Computed values

beryllium-doped HfO₂, monoclinic P21/c polymorph, 6.25% cation-site substitution, 3.12% of O sites vacant as compensation, σ = 0, single SQS configuration, Hf₃₀Be₂O₆₂ by DFT-PBEsol (remark: not checked against measurements) => average high-frequency dielectric constant ε∞ 4.76
hydroxylated hexagonal La2O3(0001), with 10.0 OH per nm², reaction SiMe3(NMe2) → SiMe3* + NMe2* (with further changes of bonds; SiMe3(NMe2) = (dimethylamino)trimethylsilane), 1.20 nm² cell by r2SCAN+rVV10 (remark: other bonds change too; the slab has a lower form; the surface has many forms, and lower ones may exist) => product-state length of the newly formed Si–O bond 1.62 Å, product-state length of the newly formed N–La bond 2.85 Å
Ni vacancy on Al/Ni-terminated D513 Ni2Al3(11-20), ideal truncation of the bulk crystal by r2SCAN + transition-state theory with r2SCAN vibrations (remark: this method missed its lab check on pure metals' adatoms; a lower path may exist; this ideal face wouldn't be stable in equilibrium) => log₁₀(D∥ / cm² s⁻¹) of the defect at 300 °C, parallel to [001] -19.0, log10 surface mass diffusivity δD [cm³/s], stoichiometric crystal, [001] direction, 100 °C -39.9, log10 surface mass diffusivity δD [cm³/s], stoichiometric crystal, [001] direction, 300 °C -29.1, log10 surface mass diffusivity δD [cm³/s], stoichiometric crystal, [001] direction, 400 °C -26.1
Ru(0001)-(2×2) with 0.25 ML of O in hcp sites, surface O atom (bonded to 3 Ru, and to W of the adsorbate; level with the adsorbate-free surface's top heavy atom) beside reacted WOCl4 (split into Cl3OW (on O and Ru) and Cl (on Ru)), surface coverage 0.99 nm⁻² by PBEsol ΔSCF on r2SCAN+rVV10 geometries (remark: its lab check passed, but had no case like this; other products may be lower) => O 1s core-level binding energy relative to EF (calibrated against one experimental peak) 530.76 eV
gaseous CoCl2(OH), name: dichloro(hydroxo)cobalt by ωB97M-V without VV10//ωB97X-D3(BJ) => total dipole moment 2.01 D
Al(NEt2)3 adsorbed on α-cristobalite SiO2(101) with 4.9 single silanols per nm², non-dissociative adsorption, θ = 0.61 nm⁻² by HSE06-D3//r2SCAN+rVV10 (remark: the same calculation in r2SCAN+rVV10 missed its lab check; counts from the monomer, though the vapour can be largely dimers; at best metastable, as a reacted form is lower in r2SCAN+rVV10) => ΔE_ads (negative means binding) -1.53 eV
amorphous Si₅₂N₅₆H₁₆ (a model of Si-rich SiN:H at 13 at.% H concentration), reaction Si-Si + H2O → Si-OH + H-Si of one molecule with one Si-Si bond, for a typical Si–Si bond of 2.58 Å, with 3 N and 1 Si neighbors on the attacked atom and 3 N and 1 Si on the leaving atom, whose other bonds make angles of 100°, 117° and 123° with this bond by transition-state theory on r2SCAN+rVV10 (remark: not checked against measurements; the glass is a bond-switching model; other bonds change too; may be several orders of magnitude too high; the highest of 2 saddles; no tunnelling or back reaction) => intrinsic rate constant at 25 °C with the molecule in place at the bond (log10 of the value in s⁻¹) -8.4, common logarithm of the rate per bond in s⁻¹ at sorption equilibrium with 1 bar of gas at 25 °C -21.5
the gas-phase dissociative ionization e⁻ + CHFI2 → CFI2 + H⁺ + 2 e⁻ by PBE0-D3(BJ)//ωB97X-D3(BJ) => thermochemical threshold Eth(0 K) 17.47 eV
aqueous equilibrium [Ti(H2O)7]⁴⁺ ⇌ [Ti(OH)(H2O)5]³⁺ + H2O + H⁺ by ωB97M-V/SMD//B3LYP-D4 with 12 explicit outer waters (remark: this method missed its lab check; the method's mean absolute error on like measurements is 1.6 log units) => −log Ka at 25 °C -14.0, ΔG° of reaction at 25 °C -80.1 kJ mol⁻¹
gas-phase dissociative electron attachment e⁻ + GaH2(OtBu) → GaH2 + OtBu⁻ by CCSD(T)//ωB97X-D3(BJ) (remark: not checked against measurements) => thermochemical threshold Eth(0 K) 2.34 eV
the aqueous cleavage of the Si-O bond of Si(OH)F2-OSiH3 (a cluster model of SiO2) by OH⁻, 3 further explicit waters, etchant at 1 mol/L, associative path by DLPNO-CCSD(T)/CBS//B3LYP-D4 plus ωB97M-V/SMD solvation (remark: this method missed its lab check; the change with temperature is unreliable) => common logarithm of the transition-state theory (TST) rate per bond per second in 1 molar etchant at 80 °C 3.1
the aqueous cleavage of the Si-O bond of Si(OH)2F-OSi(OH)3 (a cluster model of SiO2) by OH⁻, no further explicit waters, etchant at 1 mol/L, associative path by r2SCAN-D4/SMD//B3LYP-D4 (remark: this method missed its lab check; with so few waters the separated reactants lie too high, so the etchant seems too reactive) => free energy of activation ΔG_act (25 °C, max. rise from reactants or any prior minimum) 36.5 kJ mol⁻¹, common logarithm of the transition-state theory (TST) rate per bond per second in 1 molar etchant at 25 °C 6.4